rearranged bare monoclinic ZrO2(001) after adsorption of 8.4 HF/nm², reaction HF(g) → HF(surface, split or whole), 1.07 nm² slab cell; rev-vdW-DF2//r2SCAN+rVV10 (remark: not checked against measurements; a rebuilt layer, which a real surface needn't reach); average ΔE of reaction over the coverage range from zero to the present coverage -1.67 eV; average reaction energy from 5.6 per nm² to this coverage -1.19 eV